Computed values

## Al3 Au1 Cu2 Zr3 (P-62m), Au-197 Moessbauer spectrometry
r2SCAN meta-GGA results
quadrupole splitting (Au): -0.98 mm/s
field gradient Vzz (Au): -9.28 ×10²¹ V/m²
field gradient's asymmetry (Au): 0.00

## TmOI (P4/nmm), Mg on Tm's site, in the growth that favours it most
r²SCAN+rVV10 with HSE06 band edges results
remark: further charges may be stable
formation energy with Fermi level in mid gap: 0.81 eV

## Al1 Hf1 Ir1 (P-62m)
r2SCAN meta-GGA results
field gradient Vzz (Hf): 11.0 ×10²¹ V/m²
quadrupole coupling size (Hf): 899 MHz
highest NQR line (Hf): 192 MHz

## Ba2 In1 Te5 Y1 (Cmc2_1), conduction electrons
r²SCAN + spin-orbit coupling results
remark: The undoped crystal's own electrons and holes change the coefficient by 10 μV/K or more up to 10¹⁸ per cm³ at 900 K, and the second set's often at heavier doping and lower temperature too. Those values hang on the gap, and on giving electrons and holes the same relaxation time. r2SCAN usually makes a gap too narrow. HSE06 gives these bands a gap of 1.14 eV
highest power factor over relaxation time (with a coefficient of at least 100 microvolt per K, 300 K): 3.8 ×10¹⁰ W/(m K² s)

## Mn2 O6 Sc1 (P-31m)
HSE06 hybrid DFT results
computed band gap: 0.32 eV

## Ba2AlNbO6 (barium aluminum niobate) (Fm-3m), Ti(Nb), defect formation energy minimized over growth conditions
r²SCAN with HSE06 band edges results
formation energy with Fermi level at valence band top (charge 0): 1.58 eV
formation energy with Fermi level at valence band top (charge -1): 2.47 eV

## Co1 Pt2 (Cmcm)
r2SCAN meta-GGA results
permittivity at 633 nm (ε1): -16
permittivity at 633 nm (ε2): 31

## Fe1 Pd5 Pt6 (Cmmm)
r²SCAN + spin-orbit coupling results
orbital moments (spins along c, Fe): 0.075 μB
orbital moments (spins along a, Fe): 0.078 μB

## Li3SrMnN3 (R-3)
r2SCAN meta-GGA results
Neel temperature: 29 K
mean field temperature: 377 K
Curie Weiss temperature: -382 K
magnon bandwidth: 36 meV
slowest magnon speed: 3.3 km/s

## RbHgScTe3 (Cmcm)
r²SCAN+rVV10 results
field gradient Vzz (Hg): -11.7 ×10²¹ V/m²
field gradient's asymmetry (Hg): 0.86

## Au1 Cl6 Na3 (P2_1/c), Au-197 Moessbauer spectrometry
r²SCAN+rVV10 results
quadrupole splitting (Au): 0.44 mm/s
field gradient Vzz (Au): 3.77 ×10²¹ V/m²
field gradient's asymmetry (Au): 0.80

## Cl1 S2 Sb1 Sn1 (P2_1/m)
r²SCAN+rVV10 shifted to the HSE06 gap results
direct absorption at 589 nm: 14 per μm

## Ba1 N1 Ni1 (P4/mmm)
r2SCAN meta-GGA results
daylight through a 10 nm film: 56 %

## ZnS (zinc monosulfide) (P3m1), p-type transport
HSE06 + spin-orbit coupling results
Seebeck coefficient at 600 K (doping 1e+18 per cm³): 665 μV/K
Seebeck coefficient at 600 K (doping 1e+19 per cm³): 467 μV/K
Seebeck coefficient at 600 K (doping 1e+20 per cm³): 276 μV/K
Seebeck coefficient at 600 K (doping 1e+21 per cm³): 113 μV/K

## MnFePd6 (P4/mmm)
r²SCAN + spin-orbit coupling results
orbital moments (spins along c, Mn): 0.013 μB
orbital moments (spins along c, Fe): 0.059 μB
orbital moments (spins along a, Mn): 0.013 μB
orbital moments (spins along a, Fe): 0.057 μB

## Au1 Np1 S5 Sr2 (Cmc2_1), Au-197 Moessbauer spectrometry
r2SCAN meta-GGA results
quadrupole splitting (Au): -2.58 mm/s
field gradient Vzz (Au): -22.5 ×10²¹ V/m²
field gradient's asymmetry (Au): 0.73